Formula & Space group & System & Functional & Remark & Result \\
\hline
H$_{2}$ on the (111) surface of rhodium precovered with 11.9 fluorine atoms per nm² & - & periodic surface cell of 1.01 square nanometres & optB88-vdW//rev-vdW-DF2 & a rough estimate, and no saddle & adlayer penetration energy, referenced to the gas-phase molecule 0.20 eV \\
Ta3N5 & Cmcm & Bi on Ta's site, on the 4c site with 6 N neighbours at a mean 2.08 Å & hybrid DFT (HSE06) & spin-orbit coupling matters here, and is left out & (4+/0) defect level above the top of the valence band 0.60 eV; (4+/0) defect level below the bottom of the conduction band 1.67 eV; (0/2−) defect level above the top of the valence band 1.38 eV; (0/2−) defect level below the bottom of the conduction band 0.89 eV \\
Ga-Zn-O in the amorphous phase (Ga:Zn at. ratio 1:2) & - & Zn atom (bonded to 4 O; 2.48 Å from the defect) at interstitial H (charge -1; as a hydroxyl; nearest metals Zn at 2.5 Å, Ga at 2.5 Å, Zn at 2.6 Å, Zn at 2.7 Å and Zn at 3.0 Å) & DFT (r2SCAN) & such values missed their lab check; a learned potential made the glass; metals trap two of the electrons, and in HSE06 such forms are almost never as stable as charge +1; includes a lasting rearrangement of the glass & C_Q(⁶⁷Zn) 28.5 MHz; quadrupolar asymmetry parameter η$_{Q}$ 0.33 \\
R3m γ-InSe with 2% Br_Se (Br concentration 3.4×10²⁰ cm⁻³) & - & layered bulk, periodic neutral impurities, site with 3 In neighbors in the layer's upper half (z), cell held at the host r2SCAN+rVV10 lattice, point group 3m at the dopant, SOC neglected & r2SCAN on r2SCAN+rVV10 geometries & the same calculation in HSE06 missed its lab check; another form is close in energy, and other methods may prefer it & BM shift (undoped host, RBA, same electron density n) 0.831 eV; electron effective mass from the plasma frequency (undoped host, rigid bands, same n) 0.314 mₑ; unscreened ħω_p (undoped host, rigid bands, same electron concentration) 1.22 eV \\